gaseous SiCpH3⁻, doublet, anion of: (cyclopentadienyl)silane by ωB97X-D3(BJ) (remark: the ion is at best metastable) => minimum Hirshfeld spin population on a terminal H atom bonded to the central Si 0.01, highest spin population (Hirshfeld) on one monatomic H ligand of the Si center 0.09